Computed values

Q: What does r²SCAN give for Cr₆N [P-31m, trigonal]?
A: The volume is 10.7 Å³/atom.

Q: What does r²SCAN give for ZnTl₂SnP₄ [I-42m, tetragonal]?
A: The lattice constant a is 5.830 Å, the lattice constant c is 11.75 Å, the density is 5.959 g/cm³ and the mean distance to the nearest neighbour is 2.466 Å.